Calculated properties

According to hybrid DFT (HSE06), Zn2HgMgS4 (I-4, tetragonal) has a net spin moment of 0.00 μB per atom.
At the r2SCANh level, BiO2 (C2/c) shows a net spin moment of 0.00 μB per atom.